barium lead hafnium oxide (Ba3PbHf2O9) (space group P-3m1) | r²SCAN | splitting of the top two valence bands: 0.00 eV
Ba5Sb2O2 (space group P4/mmm) | r2SCAN+rVV10 | splitting of the top two valence bands: 0.00 eV
C22H16N2 (space group P-1) | r2SCAN+rVV10 | splitting of the top two valence bands: 0.28 eV
magnesium cadmium zinc oxide (Mg14CdZnO16) (space group P4/mmm) | r²SCAN | splitting of the top two valence bands: 0.41 eV
Cs2Ti5O11 (space group C2/m) | r²SCAN | splitting of the top two valence bands: 0.00 eV
RbAc(HF2)2F2 (space group C2/c) | r²SCAN | splitting of the top two valence bands: 0.00 eV
thallium cerium bismuth sulfide (Tl3CeBi3S8) (space group R-3m) | r2SCAN+rVV10 | splitting of the top two valence bands: 0.29 eV
CaAcAsTe (space group R3m) | r2SCAN+rVV10 | splitting of the top two valence bands: 0.00 eV
AgGa2AsSe2 (space group I-4m2) | r2SCAN+rVV10 | splitting of the top two valence bands: 0.00 eV
CsAgPtBr6 (space group P312) | r2SCAN+rVV10 | splitting of the top two valence bands: 0.00 eV
Nb-Rh-Cu-Ga compound NbRhCuGa (space group F-43m) | r²SCAN | splitting of the top two valence bands: 0.00 eV
RbGaSi3O8 (space group P-1) | r²SCAN | splitting of the top two valence bands: 0.00 eV
RbPo (space group Pbam) | r2SCAN+rVV10 | splitting of the top two valence bands: 0.38 eV
Na(H3PO4)(H2PO4) (space group P21/c) | r²SCAN | splitting of the top two valence bands: 0.00 eV
InSnO2F (space group P4mm) | r2SCAN+rVV10 | splitting of the top two valence bands: 2.26 eV
lithium magnesium hydride (Li2Mg3H8) (space group Cmce) | r²SCAN | splitting of the top two valence bands: 0.07 eV